First-principles data

## gaseous AsO2Br, name: bromodioxoarsenic
binary-encounter-Bethe (BEB) theory on G0W0 levels//ωB97X-D3(BJ) results
remark: not checked against measurements
electron-impact TICS at 12 eV: 0.0101 Å²
electron-impact TICS at 15 eV: 0.965 Å²
electron-impact TICS at 20 eV: 3.17 Å²
electron-impact TICS at 30 eV: 6.29 Å²
electron-impact TICS at 50 eV: 9.05 Å²
electron-impact TICS at 70 eV: 9.75 Å²

## gaseous ScCl3(AsH3), name: (arsine)trichloroscandium
binary-encounter-Bethe (BEB) theory on G0W0 levels//ωB97X-D3(BJ) results
remark: not checked against measurements
electron-impact TICS at 12 eV: 0.259 Å²
electron-impact TICS at 15 eV: 3.15 Å²
electron-impact TICS at 20 eV: 8.07 Å²
electron-impact TICS at 30 eV: 14.2 Å²
electron-impact TICS at 50 eV: 18.5 Å²
electron-impact TICS at 70 eV: 19.0 Å²

## gaseous SiBr4, name: silicon tetrabromide
binary-encounter-Bethe (BEB) theory on G0W0 levels//ωB97X-D3(BJ) results
remark: not checked against measurements
electron-impact TICS at 12 eV: 0.573 Å²
electron-impact TICS at 15 eV: 3.75 Å²
electron-impact TICS at 20 eV: 8.88 Å²
electron-impact TICS at 30 eV: 15.0 Å²
electron-impact TICS at 50 eV: 19.1 Å²
electron-impact TICS at 70 eV: 19.3 Å²

## gaseous NbCl5(thf), name: pentachloro(tetrahydrofuran)niobium
binary-encounter-Bethe (BEB) theory on G0W0 levels//ωB97X-D3(BJ) results
remark: not checked against measurements
electron-impact TICS at 12 eV: 0.847 Å²
electron-impact TICS at 15 eV: 5.04 Å²
electron-impact TICS at 20 eV: 13.1 Å²
electron-impact TICS at 30 eV: 24.2 Å²
electron-impact TICS at 50 eV: 32.9 Å²
electron-impact TICS at 70 eV: 34.5 Å²

## gaseous TeO2Br, name: bromodioxotellurium
binary-encounter-Bethe (BEB) theory on G0W0 levels//ωB97X-D3(BJ) results
remark: not checked against measurements
electron-impact TICS at 12 eV: 0.158 Å²
electron-impact TICS at 15 eV: 1.53 Å²
electron-impact TICS at 20 eV: 4.12 Å²
electron-impact TICS at 30 eV: 7.61 Å²
electron-impact TICS at 50 eV: 10.6 Å²
electron-impact TICS at 70 eV: 11.2 Å²

## gaseous SeO2Br2, name: dibromodioxoselenium
binary-encounter-Bethe (BEB) theory on Hartree-Fock orbitals with an ωB97M-V threshold results
remark: not checked against measurements
electron-impact TICS at 12 eV: 0.0232 Å²

## gaseous BH(iPr)2, name: diisopropylborane
binary-encounter-Bethe (BEB) theory on G0W0 levels//ωB97X-D3(BJ) results
remark: not checked against measurements
electron-impact TICS at 12 eV: 0.331 Å²
electron-impact TICS at 15 eV: 2.32 Å²
electron-impact TICS at 20 eV: 7.09 Å²
electron-impact TICS at 30 eV: 14.0 Å²
electron-impact TICS at 50 eV: 19.4 Å²
electron-impact TICS at 70 eV: 20.4 Å²

## gaseous IrO2F2, name: difluorodioxoiridium
binary-encounter-Bethe (BEB) theory on Hartree-Fock orbitals with an ωB97M-V threshold results
remark: not checked against measurements; its ionization threshold is unsure
electron-impact TICS at 12 eV: 0.0204 Å²